Calculated properties

| compound | system | method | remark | log10(r_net / s⁻¹) per site at 150 °C, competing reactions neglected | log10(r_net / s⁻¹) per site at 250 °C, competing reactions neglected | log10(r_net / s⁻¹) per site at 350 °C, competing reactions neglected | log10(r_net / s⁻¹) per site at 450 °C, competing reactions neglected |
|---|---|---|---|---|---|---|---|
| methylated amorphous SiO2 with 2.8 Si-CH3/nm² and 1.4 OH/nm² (model of SiOCH) | reaction O-H* + MoOCl4 → O-MoCl4(OH)*, surface cell area 1.45 nm², p = 10 Pa | transition-state theory on rev-vdW-DF2//r2SCAN+rVV10 | this method missed its lab check on sticking probabilities; one patch of a glass that a learned potential made; the product can fall back, so it assumes a further step that takes 1 s; the slab may have a lower form; with estimated vibrations | -14.5 | -14.4 | -14.3 | -14.3 |